First-principles data

At the LDA level, Cd₂Mg₂RbKCs₂Sb₄ in Fmm2 (remark: doubtful: the gap is so narrow that the bands may be inverted) shows a CBM effective mass of 0.13 mₑ. At the mBEEF level, VY₂AsO₈ in I4̄m2 shows a CBM effective mass of 2.33 mₑ. According to r²SCAN+D3(BJ), a 2D form of Mo₂WS₆ in Cm (4L) has a CBM effective mass of 0.39 mₑ. At the r²SCAN+rVV10 level, CuBa₂AsO in P2₁/m (remark: doubtful) shows a CBM effective mass of 0.41 mₑ. At the r2SCAN level, SnPdScLi in F4̄3m (remark: doubtful) shows a CBM effective mass of 1.03 mₑ. At the HSE06 level, a 2D form of silicon carbide in R3m (3L) shows a CBM effective mass of 0.41 mₑ. At the r2SCAN level, MnSr₂TeO₆ in I4/m (remark: not the ground state) shows a CBM effective mass of 0.41 mₑ. At the LMBJ level, Al₃In₂P₄As in Imm2 (remark: doubtful) shows a CBM effective mass of 0.39 mₑ. According to HSE06, Li12Ta3BiO16 in R3m has a CBM effective mass of 1.77 mₑ. At the PBEsol level, CaH₄O₂BrCl in Cm shows a CBM effective mass of 0.45 mₑ. At the LDA level, In₂Ca₂S₅ in P3̄m1 shows a CBM effective mass of 0.17 mₑ. At the r²SCAN+D3(BJ) level, Na2LiSc6Nb3N12 in Fmm2 (remark: doubtful) shows a CBM effective mass of 0.54 mₑ.